First-principles data

According to GGA-PBEsol, Hf diffusion along the Σ7 (21-30)[0001] symmetric tilt grain boundary in hcp Ru (remark: the same calculation in r2SCAN missed its lab check) has a migration barrier of the pair of substitutional Hf and a vacancy on Ru sites (along [4-510]) of 3.97 eV and a migration barrier of the Hf interstitial or interstitialcy (along [4-510]) of 4.96 eV.